Computed values

We ran LDA on the Li2Mg2Cu (01-12) surface (space group R-3m, No. 166) and found that its E_vac − EF is 3.1 eV.
When the (100) surface of Sr3GeO (space group Pnma) is calculated with r2SCAN+rVV10, the IP is 1.9 eV.
When the (111) surface of Sc2CuSi3 (space group Fmmm) is calculated with RPBE, the ΔE_ads of undissociated N2 at the RPBE level is -0.20 eV.
We ran r2SCAN on Ba3Ir2O9 (space group R-3c, No. 167) and found that its D_calc is 7.65 g/cc, its energy relative to competing phases is -27 meV/atom and its cohesive energy is 5.19 eV per atom.
When the (10-1) surface of CoO2 (cobalt dioxide) (space group C2/m, No. 12) is calculated with r2SCAN+U (remark: with the H2O split), the Ead of H2O on a metal(loid) cation is -1.48 eV and the CO adsorption energy minus H2O adsorption energy on a metal/metalloid cation is 0.61 eV.
We ran HSE06 on Y2IrGe2 (space group C2/m, No. 12) and found that its net spin moment is 0.0 μ_B/atom.
We ran r2SCAN on the (210) surface of cubic BaTiO3 (space group Pm-3m) and found that its surface formation energy is 1.1 J m-2.
We ran r2SCAN on the MoAl4 (041) surface (space group Cm, No. 8) and found that its surface formation energy is 1.6 J m-2.
When the ZnSnBiAs (11-26) surface (space group R3m, No. 160) is calculated with RPBE, the surface formation energy is 0.2 J m-2.
We ran r2SCAN+rVV10 on TlTaBr3Cl3 (space group R3m, No. 160) and found that its computed E_gap is 2.1 eV.
We ran r2SCAN on BaGaN (space group Cmcm, No. 63) and found that its D_calc is 5.38 g/cc, its energy relative to competing phases is 40 meV/atom, its cohesive energy is 3.85 eV per atom and its density of states at the Fermi level is 0.23 per eV per atom.
When the Li5BrCl4 (10-17) surface (space group R-3m, No. 166) is calculated with r2SCAN, the surface formation energy is 0.2 J m-2.
We ran r2SCAN on melilite-type Na2ZnV2O7 and found that its formation energy from the elements is -2.3 eV per atom.
We ran r2SCAN on V7Ga (space group F4132, No. 210) and found that its D_calc is 6.61 g/cc, its cohesive energy is 4.59 eV per atom and its density of states at the Fermi level is 1.195 per eV per atom.
We ran HSE06 on RbC4O4N3H2 (space group P21/c, No. 14) and found that its computed smallest direct band-gap energy Eg,dir is 5.11 eV.
We ran r2SCAN on the Y2Ni4Ga3 (01-12) surface (space group R-3m, No. 166) (non-spin-polarized) and found that its surface formation energy is 1.2 J m-2.